Q: What does r2SCAN meta-GGA give for an O atom (bonded to 1 Ga and 3 Zn; 2.88 Å from the defect) at an O vacancy holding one H (charge +1; as H on metal; the missing O was bonded to 2 Ga and 1 Zn; nearest metals Ga at 1.8 Å, Zn at 1.9 Å, Zn at 2.5 Å, Ga at 3.2 Å and Zn at 3.6 Å) in a-Ga-Zn-O (cation ratio Ga:Zn = 1:2) (remark: such values missed their lab check; a learned potential made the glass; includes a lasting rearrangement of the glass)?
A: The quadrupole coupling C_Q of ¹⁷O is 3.56 MHz and the field-gradient asymmetry η is 0.14.

Q: What does LAK on r2SCAN geometries give for an O atom (bonded to 3 In and 1 Zn; 2.70 Å from the defect) at interstitial H (charge -1; as H on metal; nearest metals Zn at 1.8 Å, In at 1.8 Å, Ga at 2.3 Å, Zn at 2.6 Å and In at 3.5 Å) in amorphous phase of In-Ga-Zn-O with 3:1:2 cation stoichiometry (remark: such values missed their lab check; a learned potential made the glass; usually not the lowest form at this charge)?
A: The quadrupole coupling C_Q of ¹⁷O is -1.85 MHz.

Q: What does LAK on r2SCAN geometries give for an O atom (bonded to 1 In and 2 Ga at 1.82 to 2.09 Å) in amorphous InGaZnO4 (cooled at 270 K/ps) (defect-free, quenched sample 1) (remark: such values missed their lab check; a learned potential made the glass)?
A: The quadrupole coupling C_Q of ¹⁷O is 4.42 MHz.

Task: estimate the HSE06 on r2SCAN geometries result for an O atom (bonded to 2 Ga and 1 Zn; 2.84 Å from the defect) at an O vacancy holding one H (charge -1; as H on metal; the missing O was bonded to 3 Ga; nearest metals Ga at 1.6 Å, Ga at 1.8 Å, Ga at 2.1 Å, Ga at 3.4 Å and Ga at 3.6 Å) in amorphous In-Ga-Zn oxide (In:Ga:Zn = 1:3:2) (remark: such values missed their lab check; a learned potential made the glass; metals trap two of the electrons, and in HSE06 such forms are almost never as stable as charge +1).
Answer: quadrupole coupling C_Q of ¹⁷O 5.19 MHz

Q: What does r2SCAN with semicore states give for an O atom (bonded to 1 In and 2 Ga at 1.86 to 2.08 Å) in amorphous In-Ga-Zn oxide (In:Ga:Zn = 2:1:1) (defect-free, quenched sample 5) (remark: such values missed their lab check; a learned potential made the glass)?
A: The quadrupole coupling C_Q of ¹⁷O is 4.80 MHz.

Task: estimate the HSE06 on r2SCAN geometries result for an O atom (bonded to 3 In at 2.08 to 2.11 Å) in a-In-Zn-O (cation ratio In:Zn = 5:1) (quenched, defect-free, sample ID 2) (remark: such values missed their lab check; a learned potential made the glass).
Answer: quadrupole coupling C_Q of ¹⁷O 4.94 MHz

Q: What does r2SCAN meta-GGA give for an O atom (bonded to 2 In and 2 Zn; 3.03 Å from the defect) at an O vacancy (charge 0; the missing O was bonded to 2 In and 2 Zn; nearest metals Zn at 1.7 Å, In at 1.8 Å, In at 2.1 Å, Zn at 2.9 Å and Zn at 3.5 Å) in amorphous In-Zn oxide (In:Zn = 1:2) (remark: such values missed their lab check; a learned potential made the glass; it may ionize in a larger cell)?
A: The quadrupole coupling C_Q of ¹⁷O is 1.56 MHz and the field-gradient asymmetry η is 0.44.

Q: What does r2SCAN meta-GGA give for an O atom (bonded to 1 In and 2 Ga; to 1 In and 3 Ga without the defect; 2.95 Å from the defect) at an O vacancy (charge +2; the missing O was bonded to 1 In and 2 Ga; nearest metals In at 2.1 Å, Ga at 2.2 Å, Ga at 2.3 Å, Ga at 2.7 Å and Ga at 3.2 Å) in a-In-Ga-O (cation ratio In:Ga = 1:1) (remark: such values missed their lab check; a learned potential made the glass; includes a lasting rearrangement of the glass)?
A: The quadrupole coupling C_Q of ¹⁷O is -3.33 MHz and the field-gradient asymmetry η is 0.60.

Task: estimate the LAK on r2SCAN geometries result for an O atom (bonded to 2 In and 1 Zn; 3.09 Å from the defect) at an O vacancy (charge +2; the missing O was bonded to 2 In and 1 Zn; nearest metals Zn at 2.1 Å, In at 2.2 Å, In at 2.3 Å, In at 3.3 Å and Zn at 3.5 Å) in amorphous In-Ga-Zn oxide (In:Ga:Zn = 2:1:3) (remark: such values missed their lab check; a learned potential made the glass).
Answer: quadrupole coupling C_Q of ¹⁷O 5.02 MHz

Q: What does r2SCAN with semicore states give for an O atom (bonded to 4 In at 2.12 to 2.22 Å) in a-In-Zn-O (cation ratio In:Zn = 2:1) (quenched, defect-free, sample ID 1) (remark: such values missed their lab check; a learned potential made the glass)?
A: The quadrupole coupling C_Q of ¹⁷O is -2.49 MHz.

Task: estimate the HSE06 on r2SCAN geometries result for an O atom (bonded to 1 In and 3 Zn at 1.91 to 2.34 Å) in a-In-Zn-O (cation ratio In:Zn = 1:1) (quenched, defect-free, sample ID 1) (remark: such values missed their lab check; a learned potential made the glass).
Answer: quadrupole coupling C_Q of ¹⁷O 3.40 MHz

Q: What does HSE06 on r2SCAN geometries give for an O atom (bonded to 4 In at 2.11 to 2.42 Å) in amorphous phase of In-Ga-Zn-O with 4:2:3 cation stoichiometry (quenched, defect-free, sample ID 6) (remark: such values missed their lab check; a learned potential made the glass)?
A: The quadrupole coupling C_Q of ¹⁷O is -2.82 MHz.

Task: estimate the r2SCAN meta-GGA result for an O atom (bonded to 2 In, 1 Ga and 1 Zn; 3.94 Å from the defect) at interstitial H (charge +1; as a hydroxyl; nearest metals Ga at 2.3 Å, Ga at 2.5 Å, Ga at 2.6 Å, In at 2.7 Å and In at 3.5 Å) in amorphous phase of In-Ga-Zn-O with 2:2:1 cation stoichiometry (remark: such values missed their lab check; a learned potential made the glass; includes a lasting rearrangement of the glass; the sign means little, as η is near 1).
Answer: quadrupole coupling C_Q of ¹⁷O 3.79 MHz and field-gradient asymmetry η 0.97

Q: What does HSE06 on r2SCAN geometries give for an O atom (bonded to 3 In and 1 Zn; 2.73 Å from the defect) at interstitial H (charge -1; as H on metal; nearest metals Zn at 1.7 Å, In at 1.9 Å, Zn at 2.7 Å, Ga at 2.9 Å and Zn at 3.4 Å) in amorphous phase of In-Ga-Zn-O with 1:1:2 cation stoichiometry (remark: such values missed their lab check; a learned potential made the glass; usually not the lowest form at this charge; includes a lasting rearrangement of the glass)?
A: The quadrupole coupling C_Q of ¹⁷O is -1.38 MHz.

Task: estimate the LAK on r2SCAN geometries result for an O atom (bonded to 3 In; 3.08 Å from the defect) at an O vacancy holding one H (charge -1; as H on metal; the missing O was bonded to 1 In and 2 Ga; nearest metals Ga at 1.7 Å, Ga at 1.9 Å, In at 2.0 Å, In at 3.2 Å and Ga at 3.2 Å) in a-In-Ga-O (cation ratio In:Ga = 3:1) (remark: such values missed their lab check; a learned potential made the glass; it may ionize in a larger cell; metals trap two of the electrons, and in HSE06 such forms are almost never as stable as charge +1).
Answer: quadrupole coupling C_Q of ¹⁷O 4.87 MHz

Task: estimate the HSE06 on r2SCAN geometries result for an O atom (bonded to 4 In; 3.98 Å from the defect) at interstitial H (charge -1; as H on metal; nearest metals Ga at 1.7 Å, In at 1.8 Å, Zn at 2.7 Å, In at 3.2 Å and In at 3.3 Å) in amorphous phase of In-Ga-Zn-O with 3:1:1 cation stoichiometry (remark: such values missed their lab check; a learned potential made the glass; usually not the lowest form at this charge; the sign means little, as η is near 1).
Answer: quadrupole coupling C_Q of ¹⁷O 2.04 MHz

Task: estimate the r2SCAN meta-GGA result for an O atom (bonded to 1 In, 1 Ga and 1 Zn; 3.66 Å from the defect) at an O vacancy holding two H (charge +2; as one H on metal and a hydroxyl; the missing O was bonded to 2 Ga and 1 Zn; nearest metals Ga at 1.8 Å, Zn at 1.9 Å, Ga at 2.0 Å, Ga at 3.2 Å and Ga at 3.4 Å) in amorphous phase of In-Ga-Zn-O with 1:1:4 cation stoichiometry (remark: such values missed their lab check; a learned potential made the glass).
Answer: quadrupole coupling C_Q of ¹⁷O -4.41 MHz and field-gradient asymmetry η 0.84

Q: What does r2SCAN meta-GGA give for an O atom (bonded to 3 Ga; 1.52 Å from the defect) at interstitial H (charge +1; as a hydroxyl; nearest metals Ga at 2.2 Å, Ga at 2.3 Å, Ga at 2.6 Å, Ga at 2.9 Å and Ga at 2.9 Å) in Ga2O3 in the amorphous phase (remark: such values missed their lab check; a learned potential made the glass; includes a lasting rearrangement of the glass)?
A: The quadrupole coupling C_Q of ¹⁷O is 4.64 MHz and the field-gradient asymmetry η is 0.38.

Task: estimate the r2SCAN with semicore states result for an O atom (bonded to 1 In and 2 Ga at 1.83 to 2.11 Å) in amorphous In-Ga-Zn oxide (In:Ga:Zn = 4:1:1) (defect-free, quenched sample 2) (remark: such values missed their lab check; a learned potential made the glass).
Answer: quadrupole coupling C_Q of ¹⁷O 4.30 MHz

Task: estimate the LAK on r2SCAN geometries result for an O atom (bonded to 3 Ga at 1.81 to 1.98 Å) (the lower in coupling of 2 such) in amorphous In-Ga oxide (In:Ga = 1:5) (defect-free, quenched sample 2) (remark: such values missed their lab check; a learned potential made the glass; the sign means little, as η is near 1).
Answer: quadrupole coupling C_Q of ¹⁷O -3.59 MHz

Q: What does HSE06 on r2SCAN geometries give for an O atom (bonded to 2 In and 1 Ga; 2.09 Å from the defect) at an O vacancy holding one H (charge -1; as H on metal; the missing O was bonded to 3 In and 1 Ga; nearest metals Ga at 1.6 Å, In at 1.7 Å, In at 2.3 Å, In at 2.5 Å and Ga at 3.7 Å) in amorphous phase of In-Ga-Zn-O with 3:2:1 cation stoichiometry (remark: such values missed their lab check; a learned potential made the glass; it may ionize in a larger cell; metals trap two of the electrons, and in HSE06 such forms are almost never as stable as charge +1)?
A: The quadrupole coupling C_Q of ¹⁷O is 5.72 MHz.

Q: What does r2SCAN meta-GGA give for an O atom (bonded to 1 Ga and 2 Zn; 3.72 Å from the defect) at interstitial H (charge -1; as H on metal; nearest metals Zn at 1.6 Å, Zn at 1.7 Å, Zn at 3.2 Å, Zn at 3.2 Å and Zn at 3.2 Å) in a-Ga-Zn-O (cation ratio Ga:Zn = 1:5) (remark: such values missed their lab check; a learned potential made the glass; usually not the lowest form at this charge; the sign means little, as η is near 1)?
A: The quadrupole coupling C_Q of ¹⁷O is -4.74 MHz and the field-gradient asymmetry η is 0.92.

Q: What does r2SCAN meta-GGA give for an O atom (bonded to 2 Ga and 1 Zn; 2.57 Å from the defect) at an O vacancy holding one H (charge -1; as H on metal; the missing O was bonded to 1 In, 2 Ga and 1 Zn; nearest metals Zn at 1.5 Å, Ga at 1.8 Å, Ga at 2.1 Å, Zn at 2.6 Å and In at 3.6 Å) in amorphous phase of In-Ga-Zn-O with 2:3:1 cation stoichiometry (remark: such values missed their lab check; a learned potential made the glass; metals trap two of the electrons, and in HSE06 such forms are almost never as stable as charge +1; the sign means little, as η is near 1)?
A: The quadrupole coupling C_Q of ¹⁷O is 3.16 MHz and the field-gradient asymmetry η is 1.

Q: What does r2SCAN meta-GGA give for an O atom (bonded to 3 In and 1 Zn; 2.75 Å from the defect) at an O vacancy holding one H (charge +1; as H on metal; the missing O was bonded to 3 In and 1 Zn; nearest metals In at 2.1 Å, In at 2.2 Å, Zn at 2.4 Å, In at 2.8 Å and In at 3.4 Å) in amorphous phase of In-Ga-Zn-O with 10:1:1 cation stoichiometry (remark: such values missed their lab check; a learned potential made the glass)?
A: The quadrupole coupling C_Q of ¹⁷O is 1.82 MHz and the field-gradient asymmetry η is 0.38.